Within ωB97M-V//ωB97X-D3(BJ), the gas-phase dissociative electron attachment e⁻ + AlMe2(hmds) → AlMe2 + hmds⁻ (hmds: bis(trimethylsilyl)amido) (remark: not checked against measurements) is found to have an E_th (thermochemical, 0 K) of 2.37 eV.

The reaction H* + H* → H2(g) (recombinative desorption) at two bonded surface atoms (C-H and C-H) on H-terminated diamond(110) (1.07 nm² simulation cell) was studied in r²SCAN+rVV10 (remark: its electronic state is in doubt; the saddle may be that of another motion), where its zero-point correction to the activation barrier equals -0.35 eV.

O vacancy near the amorphous HfO₂/amorphous SiO₂ interface (model 2) (1.0 Å from interface 1 on the amorphous HfO₂ side) was studied in HISS (remark: one site in one model; shallow levels aren't counted; a lower structure may be missing), where its stable charge state at the a-HfO₂ VBM equals 2 e and its defect charge state with the Fermi level at the conduction band edge of amorphous HfO₂ equals 0.00 e.

Within HSE06 on r²SCAN+rVV10 geometries, layered hexagonal phase of Al₀.₆₇Sc₀.₃₃N with an yttrium cation fraction of 16.7%, constrained to stay flat (in-plane cell vectors of the wurtzite phase's (0001) plane scaled by -2% biaxial strain, one special quasi-random Al₂₄Sc₁₆Y₈N₄₈ cell) (remark: not checked against measurements) is found to have a relative energy with respect to the wurtzite film of 280.2 meV per formula unit.

Within DFT (r2SCAN), an In atom (with a share of the trapped electrons; neighbours O at 2.12, 2.16, 2.24 and 2.26 Å; nearest metal In at 2.92 Å; 2.81 Å from the defect) at interstitial H (charge -1; as a hydroxyl; nearest metals Zn at 2.5 Å, Zn at 2.6 Å, Zn at 2.6 Å, In at 2.7 Å and In at 2.8 Å) in amorphous In-Zn-O with In:Zn = 2:1 (remark: a learned potential made the glass; it may ionize in a larger cell; metals trap two of the electrons, and in HSE06 such forms are almost never as stable as charge +1) is found to have a change in s-orbital occupation in the atomic sphere relative to the same atom in the defect-free structure of 0.12.

Within r²SCAN+rVV10, W/Pt(111) (single W adatom, 0.25 ML S) (remark: not checked against measurements; it has partly or wholly broken a bond of the surface; the program warned about an electronic state; the added element's arrangement is assumed) is found to have an E_d (hopping, easiest direction) of 0.900 eV.

A Zn atom (bonded to 4 O; 3.17 Å from the defect) at an O vacancy holding two H (charge 0; as two H on metals; the missing O was bonded to 1 In, 1 Ga and 1 Zn; nearest metals Zn at 2.1 Å, Ga at 2.2 Å, In at 2.6 Å, Ga at 2.8 Å and Zn at 3.1 Å) in amorphous InGaZnO_x (In/Ga/Zn molar ratio 1/4/1) was studied in HSE06 on r²SCAN geometries (remark: such values missed their lab check; a learned potential made the glass), where its C_Q(⁶⁷Zn) equals 31.2 MHz.

the reaction Co(iPr-dad)2(g) + SiH3N(CH3)2(g) → CoSi(s) + iPr-dad(g) + CH3CH(CH3)NCCHNC(CH3)CH3(g) + CH3NCH2(g) + 3 H2(g) (iPr-dad: 1,4-diisopropyl-1,4-diazabutadiene) was studied in ωB97M(2) with measured sublimation enthalpies and rev-vdW-DF2's formation energy of the solid (remark: the same calculation in ωB97M-V missed its lab check), where its ΔH_298K for the reaction equals 2.29 eV.

Fe replacing B (Fe(B)) in zinc-blende boron nitride (charge -1, spin 2, about D2d symmetry, nucleus: N with 4 B at 1.54 to 1.57 Å, 3.98 Å from the atom with the most spin, mean of 4 alike) was studied in r²SCAN on HSE06 geometries (remark: in a test radical the isotropic part was over 25% off the all-electron value), where its ¹⁴N isotropic hyperfine coupling constant equals 1.30 MHz and its ¹⁴N dipolar HFCC A_dip (A∥ = A_iso + 2A_dip) equals 0.21 MHz.

The reaction O-H* + InCp → O-In* + CpH (first ligand exchange) on amorphous InGaZnO4 with 6.9 OH per nm² (1.16 nm² cell) was studied in r²SCAN+rVV10 (remark: a ligand has slipped in that state; one patch of a glass that a learned potential made), where its zero-point energy correction to the adsorption energy before reaction equals 0.02 eV.

Ir(acac)3 adsorbed on Ir(111) precovered with 3.7 CH3 per nm² (1.61 nm² cell, acac: acetylacetonate) was studied in rev-vdW-DF2, where its minimum adsorbate–surface C–Ir distance equals 2.15 Å, its minimum adsorbate–surface O–Ir distance equals 2.10 Å, its longest intra-adsorbate C-C bond length equals 1.52 Å, its maximum Ir-O bond length within the adsorbate equals 2.09 Å and its maximum C-O bond length within the adsorbate equals 1.45 Å.

Within HSE06 ΔSCF, a Ga atom (bonded to 3 O at 1.77 to 1.95 Å and 1 N at 1.95 Å; 2.4 Å from the defect's centre; 1.2 Å into the amorphous SiO2 from the interface at the N face (000-1) of GaN) at interstitial H (charge +1; 3.4 Å into the amorphous SiO2 from the interface at the N face (000-1) of GaN) in a stack of SiO2 on the polar faces of GaN (remark: atoms' shifts narrowly missed their lab check; one small model of the interface) is found to have a Ga 2p BE shift vs. the same atom without the defect of 1.41 eV.

Within DFT (r2SCAN), Y replacing In (Y(In)) in bixbyite indium oxide (In position of site symmetry C2, defect charge +2) is found to have an on-site spring constant k_min of yttrium in the most compliant direction of 15.7 eV/Å², an on-site force constant of Y along the intermediate principal axis of 20.3 eV/Å² and an Y self-force constant along the stiffest principal axis of 24.4 eV/Å².

Within harmonic transition-state theory on RPBE//rev-vdW-DF2, Al(CH₃)₃Cl(a) → Al(CH₃)₃(a) + Cl(a) on the Ru(0001) facet (remark: only an estimate, as no saddle converged) is found to have a log₁₀(k_−1/s⁻¹), reverse step, per site with θ = 1 for each reacting adsorbate, T = 300 °C of 12.7.

W–Cl bond cleavage (WCl* → W* + Cl*) on the I-covered (4.8 atoms/nm²) Si termination of tetragonal WSi₂(112) (periodic surface cell of 1.24 square nanometres) was studied in rev-vdW-DF2 (remark: this method missed its lab check on clean surfaces' barriers; the saddle has no imaginary mode on a rigid slab; the surface itself rearranges; the layer rearranges into a higher form than its reference, and a lower one may exist), where its energy barrier for the surface reaction from the adsorbed initial state equals 0.39 eV and its ΔE_TS relative to the clean surface (gas-phase reference for both) equals -0.25 eV.

the reaction Rh(EtCp)(chd)* → Rh(cyclo[C(CHCH3)CHCHCHCH])(chd)* + H* on Rh(211) precovered with 11.2 H per nm² (1.78 nm² cell, chd: 1,3-cyclohexadiene) was studied in rev-vdW-DF2 (remark: this method missed its lab check on clean surfaces' barriers), where its energy barrier for the surface reaction from the adsorbed initial state equals 0.54 eV and its E_TS relative to the gas-phase reactant equals -2.32 eV.

Within hybrid DFT (HSE06), C in an interstitial position (Cᵢ) in monoclinic zirconia (M_tot = 0 μ_B at q = +4, M_tot = 1 μ_B at q = +3, metastable state at q = +3) (remark: one charge is never the lowest (negative U); the host also self-traps holes; such values missed their lab check) is found to have an emission linewidth at 0 K for hole capture by the +3 charge state of 0.78 eV.

the gas-phase protolysis Zr(N(CH3)2)4 + HCl → Zr(N(CH3)2)3Cl + HN(CH3)2 was studied in r²SCAN-D4//ωB97X-D3(BJ) (remark: the same calculation in ωB97M-V missed its lab check on transition metals' reaction enthalpies), where its 298 K reaction enthalpy equals -122.4 kJ/mol.

Reacted HBr (split into Br (on Si) and H (on N)) on bare β-Si3N4(10-10) (coverage 0.76 per nm²) was studied in r²SCAN on r²SCAN+rVV10 geometries (remark: other products may be lower), where its E_vac(with adsorbate) − E_vac(without adsorbate) equals -0.16 eV.

Within DFT (r2SCAN), a dangling-bond C adatom (over second-layer C, Si3 backbonds) near SiO₂/4H-SiC on the polar faces (0.5 Å into the amorphous SiO2 from interface 1, the Si face, (0001), of 4H-SiC against SiO2, total charge +1, reaction: among the atoms of C-H + H in a bond of the channel, a step that breaks C-H, Si-C and Si-H and forms C-Si and C-H) (remark: one path at one site in one model; the same calculation in HSE06 missed its lab check) is found to have an energy of reaction (final minus initial state) of -2.56 eV.

V_Ga close to the coherent Al₀.₂₅Ga₀.₇₅N/GaN(0001) heterointerface, Al₀.₂₅Ga₀.₇₅N strained to GaN (4.2 Å into the Al0.25Ga0.75N from interface 1, the Ga face, (0001), of GaN against Al0.25Ga0.75N) was studied in DFT (r2SCAN) (remark: one site in one model; the defect moves or rebonds away from this site; the same calculation in HSE06 missed its lab check), where its thermodynamic charge-state transition energy (+3/0) from the valence band top of GaN equals 0.05 eV.

Al(N(CH3)2)3 adsorbed on Al/Ni-terminated NiAl(110) precovered with 3.0 (EtCp) per nm² (1.64 nm² cell) was studied in RPBE//rev-vdW-DF2 (remark: the same calculation in rev-vdW-DF2 missed its lab check on clean surfaces; it may split as it lands; it binds differently on the clean surface), where its shift in adsorption energy vs. the clean surface (positive if weaker) equals 1.13 eV.

Within a mean-field microkinetic model on r²SCAN+rVV10//rev-vdW-DF2 (worse than guessing on published processes), thermal ALD of Cu on Cu(111) from [CuI]3, then CH3CH2I, then H2 (doses: 10 Pa for 2 s then 100 Pa for 10 s then 100 Pa for 10 s, with 5 s purges) (remark: this model missed its lab check; growth may be false or begin too cold, as the functionals may put it too far downhill) is found to have an ALD window start temperature (temperature scan 50 to 400 °C) of 325 °C and an upper temperature limit of the ALD window (scanned from 50 to 400 °C) of 400 °C.

a molecule of O₂ occupying an interstice in an amorphous oxide of In and Zn in the atomic ratio 1:5 (mean of void-adjacent sites) was studied in HISS (remark: a learned potential made the glass; not checked against measurements, and a related check on crystals missed), where its correlation energy U equals 0.85 eV.